{"compound": "bare NiSi(010), in the setting Pnma, whose b is the shortest axis", "system": "surface Si atom (bonded to 4 Ni and Si, and to N of the adsorbate; level with the adsorbate-free surface's top heavy atom) beside intact adsorbed HNEt2, coverage 0.89 per nm²", "method": "r2SCAN+rVV10", "remark": "the thin slab distorts; the surface is metastable, as it has a lower form", "shortest Si–Ni bond length [Å]": 2.24, "d_max(Si–Ni) [Å]": 2.41, "d_Si-Si [Å]": 2.47, "substrate–adsorbate bond distance d(Si–N) [Å]": 1.95}